[HSE06 hybrid DFT] zinc-blende AlAs (F-43m), Br incorporated on the As sublattice: distance from the Br atom to its nearest neighbour, Al (charge +2) = 2.72 Å, displacement of the Br atom from the lattice site (charge +2) = 0.04 Å, distance from the Br atom to its nearest neighbour, Al (charge +1) = 2.64 Å, displacement of the Br atom from the lattice site (charge +1) = 0.11 Å, distance from the Br atom to its nearest neighbour, Al (charge 0) = 2.64 Å, displacement of the Br atom from the lattice site (charge 0) = 0.07 Å
[scalar-relativistic MP2] an isolated pair of neutral Y and Tc atoms, lowest electronic state found, relative to the separate atoms (remark: not checked against measurements): interaction energy (1 Å apart) = 183.5 eV, interaction energy (1.1 Å apart) = 110.3 eV, interaction energy (1.2 Å apart) = 65.76 eV, interaction energy (1.3 Å apart) = 38.02 eV
[r2SCAN meta-GGA] β-Si3N4, complex formed by a Si antisite on the N site and Ge incorporated on the Si sublattice, Cs geometry, charge q = +3: bond length Si-N (the shortest at the defect) = 1.661 Å, net spin moment = 0 μB
[r2SCAN on PBEsol geometries] amorphous-phase Ta54Al36C10, rapidly cooled from the liquid state (remark: a learned potential made the glass): density of states at the Fermi level = 0.49 states/(eV atom)
[r2SCAN+rVV10] isolated Mn atom on a suspended pristine 1H-MoSe2 monolayer (remark: not checked against measurements; assumes that the spin changes freely): barrier to pass through the sheet from where it lands = 0.94 eV
[harmonic transition-state theory on RPBE//rev-vdW-DF2] CH2C(O)CHCC(a) → CCCHCO(a) + CH2(a) at the Si-terminated CoSi2(111) surface: log10 of the forward rate constant in s⁻¹ (200 °C) = 0.5, log10 of the forward rate constant in s⁻¹ (300 °C) = 2.8, log10 of the forward rate constant in s⁻¹ (400 °C) = 4.4, log10 of the backward rate constant in s⁻¹ (300 °C, per site at unit coverages) = 6.5
[r2SCAN on r2SCAN+rVV10 geometries] hydroxylated α-Al2O3 (0001) facet with bridge-bonded OH at a surface concentration of 15.3/nm², S atom (bonded to O of the surface; accepting 2 H bonds from O) of adsorbed atomic S, θ = 0.73 nm⁻²: Bader charge of S (ground state) = -0.22 e
[DFT-LDA] GaN:Sc (layered hexagonal, planarity enforced, 33.3% of cation sites, adjacent (0001) planes filled sequentially), no applied stress or strain, modeled with a Ga32Sc16N48 cell (remark: not checked against measurements): energy relative to the wurtzite phase = 209.9 meV per formula unit
[ωB97M-V//ωB97X-D3(BJ)] gas-phase dissociative ionization e⁻ + BMe(NH3) → B(NH3) + CH3⁺ + 2 e⁻ (remark: not checked against measurements): thermochemical threshold energy at 0 K = 13.55 eV
[HSE06 hybrid DFT] cation-codoped polar orthorhombic ZrO2 containing Sc (6.25% of cation sites) and V (6.25% of cation sites), zero external stress, random alloy modelled by one Zr28Sc2V2O64 SQS (remark: not checked against measurements; the polar phase is strongly distorted): lattice constant a = 5.313 Å, lattice constant b = 5.034 Å, lattice constant c = 5.076 Å
[DFT-LDA] rutile TiO2 with 2 Sc for Ti and 1 O vacancy in 8 formula units, lowest arrangement found, (001) film at 0% biaxial strain, space group Imm2, the ideal rutile cell's axes a ≤ b, single domain at 0 K and fixed strain (remark: the same calculation in r2SCAN+rVV10 missed its lab check; undoped rutile TiO2 comes out much too soft): lowest principal static permittivity = 20.9, middle principal static permittivity = 39.0, highest principal static permittivity = 53.0
[LAK on r2SCAN geometries] InGaZnO4 in the amorphous state, H atom (neighbours Ga at 1.55 Å (which has 3 O); nearest O at 2.58 and 2.61 Å) at an O vacancy holding one H (charge -1; as H on metal; the missing O was bonded to 1 In, 1 Ga and 2 Zn; nearest metals Ga at 2.0 Å, In at 2.1 Å, Zn at 2.3 Å, Zn at 2.4 Å and In at 3.6 Å) (remark: such values missed their lab check, which had only other elements; a learned potential made the glass; it may ionize in a larger cell; metals trap two of the electrons, and in HSE06 such forms are almost never as stable as charge +1): quadrupole coupling C_Q of ²H = 0.079 MHz, field-gradient asymmetry η = 0.14
[transition-state theory on rev-vdW-DF2//r2SCAN+rVV10] clean TiN(100), reaction Hf(NMe2)4 → C8H23HfN4* + H* (by C-H scission, on the surface's metal atoms; Hf(NMe2)4 = tetrakis(dimethylamido)hafnium) at a full inhibitor layer of butanal (bound by butanal → C4H7O* + ½ H2; 5.6 per nm²), less one molecule per cell,, supercell area 1.78 nm², p_gas = 10 Pa (remark: not checked against measurements; a higher saddle may lie on the way; an unconfirmed saddle; assumes that the H is carried off; with estimated vibrations): log10 of the net rate per site in s⁻¹, ignoring competing reactions (150 °C) = -30.6, log10 of the net rate per site in s⁻¹, ignoring competing reactions (250 °C) = -26.3, log10 of the net rate per site in s⁻¹, ignoring competing reactions (350 °C) = -23.3
[HSE06-D3(BJ)//r2SCAN+rVV10] amorphous SiO2 with 4.1 OH per 100 Å² of surface, reaction O-[C4H12NSi]* + Hf(OtBu)4 → O-Hf(OtBu)3* + [C4H12NSi]OtBu (Hf(OtBu)4 = tetrakis(tert-butoxo)hafnium) at a full inhibitor layer of bis(dimethylamino)dimethylsilane (bound by SiMe2(NMe2)2 + H* → SiC4H12N* + C2H7N; 2.1 per nm²), less one molecule per cell,, slab cell with a surface area of 1.45 nm² (remark: not checked against measurements; crowded by its periodic images; from a constrained structure, not a true saddle; one patch of a glass that a learned potential made; the reference layer relaxed to a lower form; the slab has a lower form): activation barrier (from the adsorbed state) = 2.10 eV
[HISS + one-dimensional multiphonon theory with HSE06 coupling] cubic diamond (C), interstitial H atom, N↑ − N↓ equivalent to 1 μB at q = 0 and 0 μB at q = -1 (remark: other routes probably dominate; such values missed their lab check badly, and real capture can be far faster): direct multiphonon capture cross-section at 300 K (electron capture at charge 0) = 9.3e-23 cm²
[HISS] alpha-GaN, Si incorporated on the N sublattice, N↑ − N↓ equivalent to 0 μB at q = +3 and 1 μB at q = +2 (remark: it has rearranged away from the named sites; one charge is never the lowest (negative U); the same atoms are lower as another defect; such values missed their lab check): emission width at 0 K (electron capture at charge +3) = 0.39 eV, emission width at 0 K (hole capture at charge +2) = 0.38 eV
[PBEsol on HSE06 geometries] HfO2 film on the Ga-terminated GaAs(001) substrate, model's 3 O atoms bonded to two Hf in the amorphous HfO2 in a stack (remark: atoms' shifts narrowly missed their lab check; one small model of the interface): mean initial-state O 1s binding-energy shift (relative to the mean line inside the amorphous HfO2) = -0.53 eV, lowest initial-state O 1s binding-energy shift (relative to the mean line inside the amorphous HfO2) = -0.67 eV, highest initial-state O 1s binding-energy shift (relative to the mean line inside the amorphous HfO2) = -0.31 eV
[ωB97M-V//ωB97X-D3(BJ)] gaseous Mo(iPrCp), name: (isopropylcyclopentadienyl)molybdenum (remark: not checked against measurements): adiabatic ionization energy (the cation is rearranged) = 5.44 eV, vertical electron affinity = 0.78 eV, adiabatic electron affinity = 0.97 eV, anion vertical detachment energy = 1.01 eV
[rev-vdW-DF2] Ir(111) surface step NH3(a) → NH2(a) + H(a) (1.9 MeCp/nm² preadsorbed), lateral cell area: 1.61 nm² (remark: this method missed its lab check on clean surfaces' barriers): activation barrier from the adsorbed reactant = 1.01 eV, reverse activation barrier from the separately adsorbed products = 0.83 eV
[harmonic transition-state theory on optB88-vdW//rev-vdW-DF2] CH3CO* → CH3* + CO* on Ru(0001) precovered with 13.8 O atoms/nm², lateral cell area: 1.02 nm² (remark: the same calculation in rev-vdW-DF2 missed its lab check on clean surfaces' barriers; the layer rearranges into a higher form than its reference, and a lower one may exist): log10 of the forward rate constant in s⁻¹ (200 °C) = -0.4, log10 of the forward rate constant in s⁻¹ (300 °C) = 1.8, log10 of the forward rate constant in s⁻¹ (400 °C) = 3.4, log10 of the backward rate constant in s⁻¹ (300 °C, per site at unit coverages) = 6.6
[rev-vdW-DF2] SiH3SiH2 coadsorbed with a pre-existing CH3CH(CH3)O adlayer (4.4 per nm²) on Si-terminated C54-TiSi2(111), lateral cell area: 1.36 nm² (remark: the surface itself rearranges; the layer rearranges into a higher form than its reference, and a lower one may exist; an adsorbed state may be short-lived; the layer has a lower arrangement that the search missed; the search may have missed a lower arrangement of the layer): net Bader charge on the adsorbate = -0.19 e, work function change on adsorption = 0.32 eV, highest harmonic wavenumber of the adsorbate = 2133 cm-1
[rev-vdW-DF2] substitutional Si on the Se site in freestanding InSe monolayer (remark: such values missed their lab check): transition level above valence band (0/-1) = 1.45 eV, transition level below conduction band (0/-1) = 0.02 eV, transition level relative to the vacuum level (0/-1) = -4.71 eV, transition level above valence band (-1/-2) = 2.08 eV, transition level below conduction band (-1/-2) = -0.62 eV, transition level relative to the vacuum level (-1/-2) = -4.08 eV
[LAK] Ir2Si (Pnma), at the r2SCAN equilibrium geometry, lattice constants ordered b < a < c: product ρλ of resistivity and mean free path (constant mean free path, along a) = 16.0 ×10⁻¹⁶ Ω m², product ρλ of resistivity and mean free path (constant mean free path, along b) = 15.9 ×10⁻¹⁶ Ω m², product ρλ of resistivity and mean free path (constant mean free path, along c) = 24.5 ×10⁻¹⁶ Ω m², product ρλ of resistivity and mean free path (constant mean free path, from the conductivity's mean over directions) = 18.0 ×10⁻¹⁶ Ω m²
[DFT (PBEsol)] chlorine at the coincidence-lattice interface of copper (111) with the oxygen-terminated (0001) face of α-quartz SiO2, solute coverage 1 atom per 0.66 nm², 4:1 coincidence cell, 0° rotation, SiO2 strained 2.8% and 2.8% (remark: not checked against measurements; an idealized interface, with no sites tried inside the SiO2): segregation energy from a substitutional site in bulk Cu (negative if bound) (most stable site) = -1.96 eV
[RPBE//rev-vdW-DF2] the reaction H2* → 2 H* on Si-terminated tetragonal MoSi2(112) precovered with 14.5 O per nm², 1.24 nm² cell (remark: not checked against measurements; the surface itself rearranges; the layer has a lower arrangement that the search missed; may include a further rebuilding of the surface): reaction energy (each species adsorbed separately) = -0.96 eV
[RPBE on r2SCAN geometries] Re (P63/mmc), slip by 1/3[1-100] on (0001), under 2% compressive biaxial strain in the plane (remark: not checked against measurements): unstable stacking fault energy (relaxed only along the normal) = 716 mJ/m², fault energy after the whole slip (relaxed only along the normal) = 202 mJ/m²
[B2GP-PLYP-D3(BJ)//ωB97X-D3(BJ)] gas-phase dissociative ionization e⁻ + Ta(NtBu)Br3 → Ta(NtBu)Br2 + Br⁺ + 2 e⁻ (remark: not checked against measurements): thermochemical threshold energy at 0 K = 16.09 eV
[DFT (PBEsol)] Ti-doped monoclinic HfO2 (P21/c) with 9.38% of cation sites substituted, zero external stress, random alloy modelled by one Hf29Ti3O64 SQS (remark: not checked against measurements): shortest edge of the pseudocubic cell = 5.070 Å, middle edge of the pseudocubic cell = 5.150 Å, longest edge of the pseudocubic cell = 5.257 Å
[B2GP-PLYP-D3(BJ)//ωB97X-D3(BJ)] the gas-phase dissociative ionization e⁻ + Al(NMe3) → Al⁺ + NMe3 + 2 e⁻ (remark: not checked against measurements): thermochemical threshold energy at 0 K = 6.53 eV
[CCSD(T)//PBE0-D3(BJ)] gas-phase reaction IrF4 → IrF3 + F (remark: not checked against measurements; the program warned about an electronic state): bond dissociation enthalpy at 298 K = 374.6 kJ/mol
[transition-state theory on r2SCAN+rVV10 with PBEsol's prefactor] a single Rh adatom at an A step (with a square microfacet), with Sb in every second site of its edge, of Rh(111) (remark: this method missed its lab check on barriers; the adatom is metastable, as it's lower once it enters or rearranges the surface; the slab's magnetism may be an artefact; the added element's arrangement is assumed): rate per path of hopping along the step's foot (25 °C) = 92 s⁻¹, rate per path of hopping along the step's foot (100 °C) = 13000 s⁻¹, rate per path of hopping along the step's foot (250 °C) = 3.5e+06 s⁻¹, rate per path of hopping along the step's foot (400 °C) = 8e+07 s⁻¹
[ωB97M-V/SMD//B3LYP-D4] splitting of the silicon–hydrogen bond of Si(OSiH3)(SiH3)2–H (a cluster mimicking the native oxide film on silicon) by OH⁻ in water, 3 additional explicit water molecules, 1 M etchant, associative mechanism (remark: this method missed its lab check; rough, as its top isn't a saddle): gas-phase electronic part of the Gibbs energy barrier at 25 °C = -32.4 kJ/mol, continuum solvation part of the Gibbs energy barrier at 25 °C = 8.1 kJ/mol, zero-point part of the Gibbs energy barrier at 25 °C = 8.3 kJ/mol, thermal enthalpy part of the Gibbs energy barrier at 25 °C = 1.4 kJ/mol, entropic (-TΔS) part of the Gibbs energy barrier at 25 °C = 51.1 kJ/mol